When rhombohedral Sr4PtO6 in R-3c is calculated with r2SCAN, the incompressibility is 105 GPa. We ran r2SCAN on monoclinic ZnBe2Te3 in Cc and found that its incompressibility is 56 GPa. When zircon-type TiSiO4 is calculated with r2SCAN, the incompressibility is 248 GPa. We ran r2SCAN on TiVGaC in P-3m1 and found that its incompressibility is 169 GPa. We ran r2SCAN on tetragonal In2GeS in I-42d and found that its incompressibility is 52 GPa. We ran r²SCAN+rVV10 on orthorhombic Zr2ZnIn3 in Cmmm and found that its incompressibility is 99 GPa. We ran r2SCAN on rhombohedral RbLuO2 in R-3m and found that its incompressibility is 94 GPa. When trigonal NdMg5Bi4 in P-3m1 is calculated with r2SCAN, the incompressibility is 42 GPa. We ran r²SCAN+rVV10 on LiPbHoSe3 in Pnma and found that its incompressibility is 48 GPa. When HgZnTeSe in R3m is calculated with r²SCAN+rVV10, the incompressibility is 53 GPa. When cubic HfRe in Pm-3m is calculated with r2SCAN, the incompressibility is 218 GPa. When monoclinic Na2In2GeS6 in Cc is calculated with r2SCAN, the incompressibility is 24 GPa. When B2 ScZn in Pm-3m is calculated with PBEsol, the incompressibility is 84 GPa. We ran r²SCAN+U on Sr3TiVO7 in I4mm and found that its incompressibility is 149 GPa. When triclinic Sr2Ni(SeO3)3 in P-1 is calculated with r²SCAN+U, the incompressibility is 49 GPa. When rhombohedral Sc3TaN4 in R-3m is calculated with r2SCAN, the incompressibility is 245 GPa. We ran r2SCAN on tetragonal Ni3Cu4Zn in P4mm and found that its incompressibility is 175 GPa. When orthorhombic Zr3Mn2Ga6 in Pmmn is calculated with r2SCAN, the incompressibility is 103 GPa. When wulfenite (PbMoO4) is calculated with r2SCAN, the incompressibility is 76 GPa. In experiments on PbMoO4 (I41/a), the bulk modulus is 70.71 GPa (298 K, adiabatic, Hill average from single-crystal elastic constants, ultrasonic pulse). When cubic RhAu7 in Fm-3m is calculated with r2SCAN, the incompressibility is 163 GPa. When cubic Ca6Fe7V3O24 in I-43d is calculated with r²SCAN+U, the incompressibility is 121 GPa. When tetragonal Li2BaTe2 in I4/mmm is calculated with r²SCAN+rVV10, the incompressibility is 33 GPa. We ran r²SCAN+rVV10 on orthorhombic KSn3As3 in Pnma and found that its incompressibility is 23 GPa. When LiMgH3 in R3c is calculated with r2SCAN, the incompressibility is 41 GPa.